Computed values

MACE-MPA-0 (machine-learned potential) predicts that In₃FeZr₂ (No. 194) (on the lattice of Zr2FeAl3) has a Hill shear modulus of 99.41 GPa, an aggregate Young's modulus Y (VRH) of 263.4 GPa, an elastic tensor component C11 of 378.6 GPa, an elastic tensor component C12 of 202.8 GPa, an elastic tensor component C13 of 181.2 GPa and an elastic tensor component C33 of 371.0 GPa.

PET-MAD-S 1.6 (machine-learned potential) gives ZnCuSrAs₂ (No. 119) a Hill shear modulus of 20.53 GPa, an aggregate Young's modulus Y (VRH) of 55.30 GPa, an elastic tensor component C11 of 116.6 GPa, an elastic tensor component C12 of 24.00 GPa, an elastic tensor component C13 of 52.04 GPa and an elastic tensor component C33 of 63.12 GPa.

PET-OMAD-S+D3(BJ) (machine-learned potential) predicts that Sc₃La₅Sb₈ (No. 166) has a Hill shear modulus of 18.45 GPa, an aggregate Young's modulus Y (VRH) of 50.09 GPa, an elastic tensor component C11 of 85.72 GPa, an elastic tensor component C12 of 36.69 GPa, an elastic tensor component C13 of 53.20 GPa and an elastic tensor component C33 of 69.02 GPa.

vdW-DF2 gives Hg₃BeS₄ (No. 215) a Hill shear modulus of 18.53 GPa, an aggregate Young's modulus Y (VRH) of 49.38 GPa, an elastic tensor component C11 of 64.75 GPa, an elastic tensor component C12 of 41.17 GPa, an elastic tensor component C44 of 25.10 GPa and a Poisson's ratio ν_H in the Hill approximation of 0.332.

PET-OMat-S (machine-learned potential) predicts that TiCo2Ga (Fm-3m) has a Hill shear modulus of 79.94 GPa, an aggregate Young's modulus Y (VRH) of 208.2 GPa, an elastic tensor component C11 of 241.3 GPa, an elastic tensor component C12 of 142.8 GPa, an elastic tensor component C44 of 110.6 GPa and a Poisson's ratio ν_H in the Hill approximation of 0.302.

GGA-PBEsol predicts that wurtzite AlSb has a Hill shear modulus of 28.01 GPa, an aggregate Young's modulus Y (VRH) of 71.60 GPa, a relative energy vs. the Pa3̄ polymorph of -79.66 meV atom⁻¹, a Poisson's ratio ν_H in the Hill approximation of 0.278 and a H_V (empirical estimate) of 4.229 GPa. As measured, AlSb (F-43m) has a shear modulus of 32.5 GPa (isotropic average) and a Knoop hardness of 4 GPa. As measured, AlSb (zincblende, F-43m) has a Young's modulus of 79.4 GPa (isotropic polycrystal average) and a Poisson's ratio of 0.33.

GFN1-xTB (tight binding) predicts that Al₇P₄As₃ (No. 160) has a Hill shear modulus of 33.21 GPa, an aggregate Young's modulus Y (VRH) of 85.81 GPa, an elastic tensor component C11 of 121.2 GPa, an elastic tensor component C12 of 46.15 GPa, an elastic tensor component C13 of 38.48 GPa and an elastic tensor component C33 of 129.6 GPa.

PET-MAD-S 1.6 (machine-learned potential) gives CuAlS2 (P42/m) a Hill shear modulus of 7.48 GPa, an aggregate Young's modulus Y (VRH) of 19.03 GPa, an elastic tensor component C11 of 22.19 GPa, an elastic tensor component C12 of 5.76 GPa, an elastic tensor component C13 of 3.76 GPa and an elastic tensor component C33 of 65.96 GPa.

GGA-PBEsol predicts that Ni7Si (P-6m2) has a Hill shear modulus of 84.28 GPa, an aggregate Young's modulus Y (VRH) of 225.7 GPa, an elastic tensor component C11 of 364.3 GPa, an elastic tensor component C12 of 183.3 GPa, an elastic tensor component C13 of 150.8 GPa and an elastic tensor component C33 of 403.0 GPa.

GFN1-xTB (tight binding) gives ordered Ga₀.₈Al₀.₂P (No. 119) a Hill shear modulus of 38.73 GPa, an aggregate Young's modulus Y (VRH) of 97.83 GPa, an elastic tensor component C11 of 127.6 GPa, an elastic tensor component C12 of 28.30 GPa, an elastic tensor component C13 of 50.89 GPa and an elastic tensor component C33 of 103.5 GPa.

GFN1-xTB (tight binding) predicts that ordered GaP₀.₄As₀.₄Sb₀.₂ (No. 5) has a Hill shear modulus of 30.49 GPa, an aggregate Young's modulus Y (VRH) of 78.50 GPa, a Poisson's ratio ν_H in the Hill approximation of 0.287, a H_V (empirical estimate) of 4.603 GPa, a longitudinal wave speed c_L in a polycrystal of 4.673 km/s and a transverse elastic wave velocity in the polycrystal of 2.552 km/s.

SevenNet-0 (machine-learned potential) predicts that VMnFeGa (P-43m) has a Hill shear modulus of 41.94 GPa, an aggregate Young's modulus Y (VRH) of 116.9 GPa, a maximum zone-centre phonon frequency ω_max of the modelled cell of 256.2 cm^-1, a total energy with respect to the F4̄3m-ordered phase of -25.11 meV atom⁻¹, a Poisson's ratio ν_H in the Hill approximation of 0.394 and a longitudinal wave speed c_L in a polycrystal of 5.447 km/s.

Stillinger-Weber (force field) predicts that Cd2Zn2SeTe3 (P-4m2) has a Hill shear modulus of 22.83 GPa, an aggregate Young's modulus Y (VRH) of 59.75 GPa, an elastic tensor component C11 of 80.15 GPa, an elastic tensor component C12 of 32.23 GPa, an elastic tensor component C13 of 41.68 GPa and an elastic tensor component C33 of 77.61 GPa.

MACE-MPA-0 (machine-learned potential) predicts that ordered In₀.₃₇₅Al₀.₆₂₅P₀.₁₂₅As₀.₈₇₅ (No. 160) has a Hill shear modulus of 28.29 GPa, an aggregate Young's modulus Y (VRH) of 74.68 GPa, an elastic tensor component C11 of 116.1 GPa, an elastic tensor component C12 of 50.03 GPa, an elastic tensor component C13 of 40.91 GPa and an elastic tensor component C33 of 126.5 GPa.

EAM (force field) predicts that Pd₂ZrMg (No. 194) (remark: doubtful: it relaxed to a cell whose proportions differ from the given one's by over 8%) has a Hill shear modulus of 25.15 GPa, an aggregate Young's modulus Y (VRH) of 70.50 GPa, an elastic tensor component C11 of 155.8 GPa, an elastic tensor component C12 of 118.0 GPa, an elastic tensor component C13 of 80.25 GPa and an elastic tensor component C33 of 206.7 GPa.

PET-MAD-S 1.6 (machine-learned potential) gives Al₂WTi₂ (No. 127) a Hill shear modulus of 78.30 GPa, an aggregate Young's modulus Y (VRH) of 198.9 GPa, an elastic tensor component C11 of 234.9 GPa, an elastic tensor component C12 of 120.0 GPa, an elastic tensor component C13 of 114.9 GPa and an elastic tensor component C33 of 158.4 GPa.

PET-OMat-S (machine-learned potential) predicts that Cd5SSe4 (I4/m) has a Hill shear modulus of 30.30 GPa, an aggregate Young's modulus Y (VRH) of 77.95 GPa, an elastic tensor component C11 of 103.3 GPa, an elastic tensor component C12 of 40.23 GPa, an elastic tensor component C13 of 38.43 GPa and an elastic tensor component C33 of 106.7 GPa.

PET-OMat-S (machine-learned potential) gives TiTaP (No. 62) a Hill shear modulus of 111.7 GPa, an aggregate Young's modulus Y (VRH) of 279.3 GPa, a Poisson's ratio ν_H in the Hill approximation of 0.250, a longitudinal wave speed c_L in a polycrystal of 5.906 km/s, a transverse elastic wave velocity in the polycrystal of 3.408 km/s and a θ_D from elastic constants of 457.2 K.

PET-MAD-S 1.6 (machine-learned potential) gives Bi₂Au₈Sb (No. 12) a Hill shear modulus of 15.97 GPa, an aggregate Young's modulus Y (VRH) of 45.61 GPa, a Poisson's ratio ν_H in the Hill approximation of 0.428, a longitudinal wave speed c_L in a polycrystal of 2.908 km/s, a transverse elastic wave velocity in the polycrystal of 1.033 km/s and a θ_D from elastic constants of 126.0 K.

PET-OMat-S (machine-learned potential) predicts that Bi₅SnBa₂ (No. 107) (on the lattice of Ba2AlBi5) has a Hill shear modulus of 10.88 GPa, an aggregate Young's modulus Y (VRH) of 29.28 GPa, an elastic tensor component C11 of 70.67 GPa, an elastic tensor component C12 of 38.32 GPa, an elastic tensor component C13 of 13.39 GPa and an elastic tensor component C33 of 38.03 GPa.

SevenNet-0 (machine-learned potential) gives AgCuNi₁₂Co₂ (No. 65) a Hill shear modulus of 63.09 GPa, an aggregate Young's modulus Y (VRH) of 170.7 GPa, a Poisson's ratio ν_H in the Hill approximation of 0.353, a longitudinal wave speed c_L in a polycrystal of 5.516 km/s, a transverse elastic wave velocity in the polycrystal of 2.628 km/s and a θ_D from elastic constants of 392.3 K.

SevenNet-0 (machine-learned potential) predicts that BeHg3STe3 (R3m) has a Hill shear modulus of 10.12 GPa, an aggregate Young's modulus Y (VRH) of 28.04 GPa, an elastic tensor component C11 of 54.81 GPa, an elastic tensor component C12 of 32.50 GPa, an elastic tensor component C13 of 31.97 GPa and an elastic tensor component C33 of 69.19 GPa.

MACE-MPA-0 (machine-learned potential) gives Ga₂AsBi (No. 122) a Hill shear modulus of 22.59 GPa, an aggregate Young's modulus Y (VRH) of 58.41 GPa, an elastic tensor component C11 of 67.05 GPa, an elastic tensor component C12 of 36.88 GPa, an elastic tensor component C13 of 36.99 GPa and an elastic tensor component C33 of 67.34 GPa.

PET-OMAD-S (machine-learned potential) gives Zn₂YAl (No. 225) a Hill shear modulus of 27.04 GPa, an aggregate Young's modulus Y (VRH) of 72.43 GPa, an elastic tensor component C11 of 101.0 GPa, an elastic tensor component C12 of 62.11 GPa, an elastic tensor component C44 of 33.75 GPa and a Poisson's ratio ν_H in the Hill approximation of 0.339.